Calculated properties

## reaction Mo(cyclo[C(CH2CH2)CHCHCHCH])(EtCp)* → Mo(EtCp)* + cyclo[C(CH2CH2)CHCHCHCH]* on Mo(110)
rev-vdW-DF2 results
d(Mo–C) at the transition state for the bond being cleaved: 3.33 angstrom
absolute value of the transition-state imaginary frequency, frozen slab: 63 cm-1
net QTAIM charge on the adsorbate in the transition state: -1.28 e
zero-point energy contribution to the forward activation barrier: 0.13 eV